1. bixbyite In2O3 (space group Ia-3), Ir on In's site, charge +1, spin 1/2, on the In site with 6 O at a mean 2.18 Å, about Ci symmetry, nucleus: In with 6 O at 2.11 to 2.22 Å, 3.83 Å from the atom with the most spin, mean of 4 alike: r2SCAN on HSE06 geometries quadrupole coupling eQVzz/h of ¹¹⁵In -130 MHz, net spin on the atom (in its Voronoi cell) 0.001 electrons